DFT results

Calculations on a neutral C vacancy (next to 3 Nb and 3 Ta) in Ta2NbC3 (P-3m1) (24-atom cell) with r²SCAN yield an average DOS within approximately ±0.4 eV of the Fermi level of 0.348 states/eV per atom.
Calculations on Ir on the Ru site (IrRu) in LaRu2Cd2B (#123) (1 in 8) with GGA-PBEsol yield an average DOS within approximately ±0.4 eV of the Fermi level of 0.610 states/eV per atom.
With GGA-PBEsol, we obtain for AuTl2 (I4/mcm) an average DOS within approximately ±0.4 eV of the Fermi level of 0.435 states/eV per atom.
Experimentally, PdMn (CuAuI type, P4/mmm) has an ordered moment of 4.4 μB (for Mn, 298 K, neutron diffraction). Calculations on B2 PdMn with LAK yield an average DOS within approximately ±0.4 eV of the Fermi level of 0.386 states/eV per atom, a near-E_F spin polarization of -38.30 % and a maximum atom-resolved spin moment of 4.108 μ_B.
Calculations on BaAl4 (#71) (under -3% of biaxial strain in the (100) plane) with PBE+D3 yield an average DOS within approximately ±0.4 eV of the Fermi level of 0.288 states/eV per atom.
With r²SCAN, we obtain for the neutral Mo vacancy (VMo) in TaMoN2 (#164) (36-atom cell) an average DOS within approximately ±0.4 eV of the Fermi level of 0.317 states/eV per atom.
With r²SCAN, we obtain for W on the Hf site (WHf) in C15 HfZn2 (1 in 8) an average DOS within approximately ±0.4 eV of the Fermi level of 0.812 states/eV per atom.
Calculations on TaW2MoS8 (#25) with r2SCAN+rVV10 yield an average DOS within approximately ±0.4 eV of the Fermi level of 0.201 states/eV per atom.
Calculations on Cu on the Ag site (CuAg) in CoAgAl2 (#123) (under -3% of biaxial strain in the (001) plane (on the ordered crystal's own axes), 1 in 8) with GGA-PBEsol yield an average DOS within approximately ±0.4 eV of the Fermi level of 0.406 states/eV per atom, a near-E_F spin polarization of 8.66 %, a net spin magnetization integrated over the cell of 3.114 μ_B and a maximum atom-resolved spin moment of 0.380 μ_B.
With GGA-PBEsol, we obtain for Ac2ZnPb (#225) an average DOS within approximately ±0.4 eV of the Fermi level of 0.901 states/eV per atom.
With GGA-PBEsol, we obtain for a neutral Zr antisite on the Ta site (ZrTa) (site 1 of 2) in ZrTa2Nb3N6 (#8) (36-atom cell) an average DOS within approximately ±0.4 eV of the Fermi level of 0.289 states/eV per atom.
Calculations on As on the S site (AsS) (next to 3 Nb) in TaNbS2Se2 (#156) (25% As) with DFT-LDA yield an average DOS within approximately ±0.4 eV of the Fermi level of 0.744 states/eV per atom.
Calculations on Cl on the B site (ClB) in MnB2 (manganese diboride) (#191) (1 in 16) with GGA-PBEsol yield an average DOS within approximately ±0.4 eV of the Fermi level of 0.427 states/eV per atom, a net spin magnetization integrated over the cell of 0.045 μ_B and a maximum atom-resolved spin moment of 2.553 μ_B.
Calculations on WRuO4 (#113) with AM05 yield an average DOS within approximately ±0.4 eV of the Fermi level of 0.300 states/eV per atom.
With r²SCAN, we obtain for Pt2GeSi (P21/m) an average DOS within approximately ±0.4 eV of the Fermi level of 0.239 states/eV per atom.
With r2SCAN+rVV10+SOC, we obtain for the neutral Hf vacancy (VHf) (next to 3 Se and 3 Te) in Hf2SSe2Te (#156) (24-atom cell) (remark: doubtful) an average DOS within approximately ±0.4 eV of the Fermi level of 0.176 states/eV per atom.
With GGA-PBE, we obtain for Pt on the Ni site (PtNi) in Fe3Co2Ni (#164) (1 in 6) an average DOS within approximately ±0.4 eV of the Fermi level of 1.020 states/eV per atom, a near-E_F spin polarization of -70.66 %, a net spin magnetization integrated over the cell of 74.77 μ_B and a maximum atom-resolved spin moment of 2.803 μ_B.
With vdW-DF-cx, we obtain for a neutral Se antisite on the S site (Se_S) (next to 3 V) in WVS2Se2 (#156) (24-atom cell) an average DOS within approximately ±0.4 eV of the Fermi level of 0.320 states/eV per atom, a near-E_F spin polarization of -15.21 %, a net spin magnetization integrated over the cell of 3.039 μ_B and a maximum atom-resolved spin moment of 0.697 μ_B.
With r²SCAN, we obtain for In substituting for Cd (next to 6 S) in Cd4S3Te (R-3m) (1 in 16) an average DOS within approximately ±0.4 eV of the Fermi level of 0.102 states/eV per atom.
Calculations on N on the S site (NS) in pyrite-type osmium(IV) sulfide (#205) (1 in 32) with r²SCAN (remark: doubtful) yield an average DOS within approximately ±0.4 eV of the Fermi level of 0.152 states/eV per atom.
With DFT-LDA, we obtain for a neutral Ti antisite on the Zr site (TiZr) in HfZrTiN3 (#156) (under +1.5% of biaxial strain in the (0001) plane, 24-atom cell) an average DOS within approximately ±0.4 eV of the Fermi level of 0.357 states/eV per atom.
With LAK, we obtain for GeBiSbTe4 (#12) an average DOS within approximately ±0.4 eV of the Fermi level of 0.403 states/eV per atom.
Calculations on F on the O site (FO) (4-fold site) in Sr2ZrRuO6 (#87) (8.33% F) with r²SCAN yield an average DOS within approximately ±0.4 eV of the Fermi level of 0.209 states/eV per atom, a near-E_F spin polarization of -91.43 %, a net spin magnetization integrated over the cell of 3.001 μ_B and a maximum atom-resolved spin moment of 1.304 μ_B.
Calculations on NbWSe4 (P-6m2) with rVV10 yield an average DOS within approximately ±0.4 eV of the Fermi level of 0.414 states/eV per atom.